Calculated properties

| Compound | Space group | System | Theory | Remark | Result |
|---|---|---|---|---|---|
| SbInSe$_{2}$Te | - | freestanding sheet | DFT-PBEsol | - | workfunction 5.57 eV |
| monoclinic ordered Sn$_{0.25}$Ge$_{0.25}$Si$_{0.5}$O$_{2}$ | P2/m, no. 10 | - | MACE-MPA-0+D3(BJ) (machine-learned potential) | - | V/N 9.4 Å3/atom |
| Hg2Nb2O7 | Fd-3m | +1% biaxial strain in the (001) plane | DFT-PBE | - | V/N 13.5 Å3/atom |
| monoclinic Co$_{5}$Pd$_{3}$ | Pm, no. 6 | +0.5% (100) biaxial strain | SevenNet-l3i5 (machine-learned potential) | - | strain energy 0.494 meV/atom; average in-plane stress (tensile positive) 1.190 GPa |
| trigonal Cs$_{3}$SbAsI$_{9}$ | P3m1, no. 156 | - | PBE+D3(BJ) | doubtful | hole effective mass (harmonic mean over directions) 1.128 m0 |
| tetragonal WNbC$_{2}$ | P4/mmm, no. 123 | using the TaNbC$_{2}$ cell parameters | WC | - | density of states N(E) averaged over approximately E$_{F}$ ± 0.2 eV 0.425 states/eV per atom; average Fermi velocity 7.795 10⁵ m/s |
| hexagonal HfC | P6$_{3}$mc, no. 186 | - | PET-OMAD-S (machine-learned potential) | - | V/N 14.5 Å3/atom |
| rhombohedral ordered Ta$_{0.5}$Nb$_{1.5}$CN | R$\bar{3}$m, no. 166 | +0.8% (0001) biaxial strain | MACE-MPA-0 (machine-learned potential) | - | V/N 11.2 Å3/atom |